ordered LiBr0.25Cl0.75 (space group Pm-3m) / LDA / hole mass (harmonic mean over directions) 1.117 m_e / shear modulus (Hill average) 25.39 GPa / Young's modulus (Hill average) 62.45 GPa / energy of mixing from LiCl and LiBr in the Fm-3m structure 13.22 meV/atom / Poisson's ratio (Hill average) 0.230 / longitudinal speed of sound in a polycrystal 5.154 km/s